Simulation summary

compound  case  method  remark  ¹⁴N isotropic hyperfine coupling constant [MHz]  axial part b of the ¹⁴N hyperfine interaction (A∥ = a_iso + 2b) [MHz]
AlN  Li_Al center, charge 0, spin 1, about Cs symmetry, nucleus: N with 3 Al at 1.83 to 1.86 Å and 1 Li at 1.90 Å, 3.32 Å from the atom with the most spin, mean of 2 alike  r2SCAN on HSE06 geometries  in a test radical the isotropic part was over 25% off the all-electron value  4.36  2.69